| Formula | Case | Method | Remark | Et − Ev (+2/+1), Si₀.₇₅Ge₀.₂₅ [eV] | Et − Ev (-2/-3), Si₀.₇₅Ge₀.₂₅ [eV] |
|---|---|---|---|---|---|
| a Si vacancy near the interface of nitrided SiO2 on Si0.75Ge0.25(110) strained to Si | 8.5 Å into the Si0.75Ge0.25 from interface 1, at a site bonded to 3 Ge + 1 Si | HISS | one site in one model; one charge is only metastable; the same calculation in HSE06 missed its lab check | -0.11 | 1.37 |